According to ωB97M-V//ωB97X-D3(BJ), Hf(CH3O)4 + PH3 → Hf(CH3O)3(PH2) + CH3OH (gas-phase protonolysis) has an Eckart tunnelling correction κ for the highest-energy TS at 100 °C of 1, an Eckart tunnelling correction κ for the highest-energy TS at 200 °C of 1, an Eckart tunnelling correction κ for the highest-energy TS at 300 °C of 1 and an Eckart tunnelling correction κ for the highest-energy TS at 400 °C of 1.

According to ωB97M-V//ωB97X-D3(BJ), the bimolecular gas-phase abstraction step GeH3 + TaF5 → GeH3F + TaF4 has an Eckart tunnelling correction κ for the highest-energy TS at 100 °C of 1, an Eckart tunnelling correction κ for the highest-energy TS at 200 °C of 1, an Eckart tunnelling correction κ for the highest-energy TS at 300 °C of 1 and an Eckart tunnelling correction κ for the highest-energy TS at 400 °C of 1.

According to ωB97M-V//ωB97X-D3(BJ), the gas-phase protolysis SiHCl2OCH3 + CH3OH → SiCl2(OCH3)2 + H2 has an Eckart tunnelling correction κ for the highest-energy TS at 100 °C of 3.9, an Eckart tunnelling correction κ for the highest-energy TS at 200 °C of 2.1, an Eckart tunnelling correction κ for the highest-energy TS at 300 °C of 1.6 and an Eckart tunnelling correction κ for the highest-energy TS at 400 °C of 1.4.

At the ωB97M-V//ωB97X-D3(BJ) level, the gas-phase protolysis MoH2(EtCp)2 + HCl → MoH2(EtCp)Cl + EtCpH (EtCpH: 1-ethylcyclopentadiene) shows an Eckart tunnelling correction κ for the highest-energy TS at 100 °C of 1, an Eckart tunnelling correction κ for the highest-energy TS at 200 °C of 1, an Eckart tunnelling correction κ for the highest-energy TS at 300 °C of 1 and an Eckart tunnelling correction κ for the highest-energy TS at 400 °C of 1.

According to ωB97M-V//ωB97X-D3(BJ), WCl6 + PH3 → W(PH2)Cl5 + HCl (gas-phase protonolysis) has an Eckart tunnelling correction κ for the highest-energy TS at 100 °C of 1.2, an Eckart tunnelling correction κ for the highest-energy TS at 200 °C of 1.1, an Eckart tunnelling correction κ for the highest-energy TS at 300 °C of 1.1 and an Eckart tunnelling correction κ for the highest-energy TS at 400 °C of 1.1.

According to ωB97M-V//ωB97X-D3(BJ), SiF4 + HN(CH3)2 → SiF3N(CH3)2 + HF (gas-phase protonolysis) has an Eckart tunnelling correction κ for the highest-energy TS at 100 °C of 1.3, an Eckart tunnelling correction κ for the highest-energy TS at 200 °C of 1.2, an Eckart tunnelling correction κ for the highest-energy TS at 300 °C of 1.1 and an Eckart tunnelling correction κ for the highest-energy TS at 400 °C of 1.1.

According to ωB97M-V//ωB97X-D3(BJ), the gas-phase silylation Ru(CH2CHCH2)2(cod) + Si2H6 → Ru(CH2CHCH2)(SiH3)(cod) + SiH3CH2CHCH2 (cod: 1,5-cyclooctadiene) has an Eckart tunnelling correction κ for the highest-energy TS at 100 °C of 1, an Eckart tunnelling correction κ for the highest-energy TS at 200 °C of 1, an Eckart tunnelling correction κ for the highest-energy TS at 300 °C of 1 and an Eckart tunnelling correction κ for the highest-energy TS at 400 °C of 1.

According to ωB97M-V//ωB97X-D3(BJ), the oxidative addition reaction Pt(PF3)3 + CH4 → PtH(CH3)(PF3)3 in the gas phase has an Eckart tunnelling correction κ for the highest-energy TS at 100 °C of 1.5, an Eckart tunnelling correction κ for the highest-energy TS at 200 °C of 1.3, an Eckart tunnelling correction κ for the highest-energy TS at 300 °C of 1.2 and an Eckart tunnelling correction κ for the highest-energy TS at 400 °C of 1.1.

At the ωB97M-V//ωB97X-D3(BJ) level, the homogeneous gas reaction in which WO2Cl2 and BBr3 swap ligands to yield WO2BrCl and BBr2Cl shows an Eckart tunnelling correction κ for the highest-energy TS at 100 °C of 1, an Eckart tunnelling correction κ for the highest-energy TS at 200 °C of 1, an Eckart tunnelling correction κ for the highest-energy TS at 300 °C of 1 and an Eckart tunnelling correction κ for the highest-energy TS at 400 °C of 1.

At the ωB97M-V//ωB97X-D3(BJ) level, the gas-phase protolysis MoCp2Cl2 + N2H4 → Mo(NH2NH)CpCl2 + CpH shows an Eckart tunneling coefficient at the highest-lying TS of the triplet channel at 100 °C of 4, an Eckart tunneling coefficient at the highest-lying TS of the triplet channel at 200 °C of 2.2, an Eckart tunneling coefficient at the highest-lying TS of the triplet channel at 300 °C of 1.7 and an Eckart tunneling coefficient at the highest-lying TS of the triplet channel at 400 °C of 1.5.

At the ωB97M-V//ωB97X-D3(BJ) level, the reaction of SiBr4 with SiHCl3 to form SiBr3SiCl3 and HBr in the gas phase shows an Eckart tunnelling correction κ for the highest-energy TS at 100 °C of 1.9, an Eckart tunnelling correction κ for the highest-energy TS at 200 °C of 1.5, an Eckart tunnelling correction κ for the highest-energy TS at 300 °C of 1.3 and an Eckart tunnelling correction κ for the highest-energy TS at 400 °C of 1.2.

At the ωB97M-V//ωB97X-D3(BJ) level, gas-phase protolytic ligand exchange between TaI5 and CH3CH(CH3)OH forming Ta(CH3CH(CH3)O)I4 and HI shows an Eckart tunnelling correction κ for the highest-energy TS at 100 °C of 1, an Eckart tunnelling correction κ for the highest-energy TS at 200 °C of 1, an Eckart tunnelling correction κ for the highest-energy TS at 300 °C of 1 and an Eckart tunnelling correction κ for the highest-energy TS at 400 °C of 1.